Calculated properties

IrSi2 (Cmce) by TM -> near-Fermi-level density of states (DOS, window half-width ≈ 0.4 eV) 0.234 states/eV per atom